r2SCAN meta-GGA predicts that a neutral Ir vacancy defect (site 3 of 4) in Sr₃YIr₈ [Cm, No. 8] (36-atom cell, from the pure elements) has a defect formation energy of 1.5 eV.
N12 gives a neutral Se-on-Co antisite defect in a sheet of CoPtSe₄ (36-atom cell) a DOS within ~0.4 eV of E_F of 0.612 states/eV per atom.
r2SCAN+SOC predicts that Al substituting for In in Hf2Pd3In [P-3m1] (1 in 6) (remark: doubtful: it includes the strain energy of another functional's geometry) has a substitution energy E_sub of -0.4 eV.
mBEEF gives a Rh-on-Ir substitution (13-fold site) in Ir₃Si [I4/mcm, No. 140] (4.17% Rh) a DOS within ~0.4 eV of E_F of 0.579 states/eV per atom.
optPBE-vdW gives a neutral Ga-on-Sb antisite defect in GaSb [R3̄m, No. 166] (28-atom cell) a computed HOMO-LUMO energy gap ΔE_HL of 0.000 eV.
r2SCAN meta-GGA gives neutral interstitial Ba in Ba₂CdSe₂F₂ [P4̄m2, No. 115] (28-atom cell) a maximum host-atom displacement Δr_max of 3.090 Å.
HSE06 hybrid DFT predicts that FeCo₅Al₆(010) surface [Cmmm, No. 65] (18.0 Å film) has a DOS within ~0.2 eV of E_F of 0.203 states/eV per atom.
OFR2 predicts that a neutral interstitial N atom in Ti₄P₃ [I4̄3d, No. 220] (28-atom cell) has a DOS within ~0.4 eV of E_F of 0.646 states/eV per atom.
PBEsol+DMFT gives NbCo₈ [Immm, No. 71] a computed VBM–CBM gap of 0.0 eV.
HSE06 hybrid DFT predicts that YTaN₂O(110) surface [Pnma, No. 62] (9.2 Å film) has a conduction band minimum below the vacuum level of 3.0 eV.
r2SCAN meta-GGA predicts that a Pb-on-Ge substitution in SrMgIrGe₂ [I4̄m2, No. 119] (1 in 10) has a DOS within ~0.4 eV of E_F of 0.530 states/eV per atom.
r2SCAN meta-GGA predicts that Fe2Pt3 [Fdd2] has a DOS within ~0.4 eV of E_F of 0.660 states/eV per atom, a spin polarization near E_F of -51.91 % and a maximum spin magnetic moment on a single atom of 3.389 Bohr magnetons.
r2SCAN meta-GGA gives N substituting for C in Hf4AuC2S [P-6m2] (1 in 8) a DOS within ~0.4 eV of E_F of 0.410 states/eV per atom.
r2SCAN+D3(BJ)+SOC predicts that MgTiIrGa [F4̄3m, No. 216] (remark: doubtful) has an electron effective mass m* of 1.10 mₑ.
r2SCAN meta-GGA predicts that Hf₃ZrRu₄Co₁₆ [P4̄3m, No. 215] has a ΔH_f of -0.2 eV per atom.
SevenNet-0 (machine-learned potential) gives K₂AgNiBr₆(101̄0) surface [R3̄, No. 148] (4.2 Å film) a γ_surf of 0.0 J/m².
DFT (PBEsol) predicts that K₂Zn₂ScInCl₁₂ [C2, No. 5] has a computed VBM–CBM gap of 3.9 eV.
DFT (PBEsol) gives LaLuO3 [Pnma] a strong-absorption edge at α = 10 × 10⁴ cm⁻¹ of 4.534 eV, a reflectivity R(λ = 589 nm) of 15.43 %, an index of refraction at 589 nm of 2.294, a k at 589 nm of 0.000, an index of refraction at 193 nm of 2.806 and a k at 193 nm of 1.007.
MN12-SX gives a Se-on-S substitution in Cu₂ZnSiS₂Te₂ [Fmm2, No. 42] (1 in 8) a computed maximum bandgap in the neighbourhood of the Fermi energy of 1.040 eV and a computed HOMO-LUMO energy gap ΔE_HL of 1.040 eV.
HSE12 predicts that a (010) thin film of SrSn₂Se₃ (about 11 Å thick (on the ordered crystal's own axes), with Te for the outermost Se) has a conduction band minimum below the vacuum level of 3.6 eV.
r2SCAN meta-GGA gives MnBiO₄ [Cmmm, No. 65] an atomic volume of 12 Å3/atom.
HSE06 hybrid DFT gives a neutral Ba vacancy defect (next to 5 Ag and 2 Ga) in Ba₄Ag₃Ga [Pmm2, No. 25] (32-atom cell) a DOS within ~0.4 eV of E_F of 0.661 states/eV per atom.
HSEsol gives Ag₂InGaSe₂Te₂(100) surface [C2, No. 5] (15.6 Å film) a computed direct gap E_g,dir of 0.900 eV.
HSE06 hybrid DFT predicts that Ca₃Co₂O₆ [R3̄c, No. 167] has a computed HOMO-LUMO energy gap ΔE_HL of 2.199 eV and a maximum spin magnetic moment on a single atom of 3.090 Bohr magnetons. In experiments on it, the ordered moment is 5.3 μB (for Co, CoII site, long-period incommensurate structure, moments along c, neutron diffraction).
HISS predicts that a 2D slab of HfSn₂S₃Se₃ has an ionization potential (IP) of 6.9 eV.
optPBE-vdW gives a B-on-C substitution (6-fold site) in Al₈C₃N₄ [R3̄m, No. 166] (1 in 9) (remark: doubtful: it includes the strain energy of another functional's geometry) a substitution energy E_sub of -0.4 eV.
DFT (PBEsol) gives a neutral Rh-on-Ir antisite (site 1 of 2) in Y2Ir4RhB4 [Fmmm] (33-atom cell, from the pure elements) a defect formation energy of -0.1 eV.
PBEsol+DMFT gives L12 TiAl₃ [Pm3̄m, No. 221] a largest long-lived d-shell local moment in the paramagnetic state of 0.157 Bohr magnetons, a maximum short-time (τ = 0) d-shell moment of 1.655 Bohr magnetons and a mass enhancement m*/m of 1.129.
DFT (PBEsol) gives BaMoO₄(001) surface [P2₁/m, No. 11] (22.4 Å film) an ionization potential (IP) of 5.6 eV.
DFT (PBEsol) gives In₂Ga₂STe₅(010) surface [Cm, No. 8] (6.2 Å film) (remark: doubtful: the cells may differ in a second way, such as a distortion that only some of them made, so their differences needn't come from the stated change) a γ_surf of 0.4 J/m².
MS2 gives a neutral Cl vacancy defect in a sheet of AlOCl (24-atom cell) a computed maximum bandgap in the neighbourhood of the Fermi energy of 1.839 eV and a computed HOMO-LUMO energy gap ΔE_HL of 1.724 eV.
r2SCAN+rVV10 predicts that Ni substituting for Al (site 3 of 3) in FeAl6 [Cmcm] (1 in 24) has a DOS within ~0.4 eV of E_F of 0.302 states/eV per atom.